Computed values

With PBEsol+DMFT, we obtain for VNbTaN3 (P-6) a largest lasting moment of a d shell in the paramagnet of 0.130 μB, a largest instantaneous moment of a d shell of 1.705 μB and a mass enhancement of the quasiparticles of 1.215. With PBEsol+DMFT, we obtain for Hf3VCN3 (Pmmm) (on the lattice of Hf3TiCN3) a largest lasting moment of a d shell in the paramagnet of 2.314 μB and a largest instantaneous moment of a d shell of 2.630 μB. Calculations on Cu2ScO4 (I4_1/a) with PBEsol+DMFT yield a largest lasting moment of a d shell in the paramagnet of 0.331 μB, a largest instantaneous moment of a d shell of 0.861 μB and a mass enhancement of the quasiparticles of 2.020. Calculations on CrIr3 (Pm-3m) with PBEsol+DMFT yield a largest lasting moment of a d shell in the paramagnet of 1.088 μB, a largest instantaneous moment of a d shell of 2.308 μB and a mass enhancement of the quasiparticles of 1.784. Calculations on CuCo2Ti3 (P4/mmm) (-3% biaxial strain in the (001) plane) with PBEsol+DMFT yield a largest lasting moment of a d shell in the paramagnet of 0.430 μB, a largest instantaneous moment of a d shell of 1.661 μB and a mass enhancement of the quasiparticles of 1.492. With PBEsol+DMFT, we obtain for Al4NbLu (F-43m) a largest lasting moment of a d shell in the paramagnet of 0.087 μB, a largest instantaneous moment of a d shell of 1.749 μB and a mass enhancement of the quasiparticles of 1.085. With PBEsol+DMFT, we obtain for Zn3NbMg2 (P4/mmm) a largest lasting moment of a d shell in the paramagnet of 0.138 μB, a largest instantaneous moment of a d shell of 1.766 μB and a mass enhancement of the quasiparticles of 1.069. With PBEsol+DMFT, we obtain for ZrVS3Se (Cm) a largest lasting moment of a d shell in the paramagnet of 0.946 μB, a largest instantaneous moment of a d shell of 1.934 μB and a mass enhancement of the quasiparticles of 1.780. Calculations on AgFeCa2O6 (R-3) with PBEsol+DMFT yield a largest lasting moment of a d shell in the paramagnet of 3.116 μB and a largest instantaneous moment of a d shell of 3.353 μB. With PBEsol+DMFT, we obtain for WV4Zr (F-43m) a largest lasting moment of a d shell in the paramagnet of 0.228 μB, a largest instantaneous moment of a d shell of 1.884 μB and a mass enhancement of the quasiparticles of 1.198. With PBEsol+DMFT, we obtain for Al3AgNiPt (P4mm) a largest lasting moment of a d shell in the paramagnet of 0.029 μB, a largest instantaneous moment of a d shell of 0.910 μB and a mass enhancement of the quasiparticles of 1.042. With PBEsol+DMFT, we obtain for Fe6BSiGe (P-6) a largest lasting moment of a d shell in the paramagnet of 1.617 μB and a largest instantaneous moment of a d shell of 2.191 μB.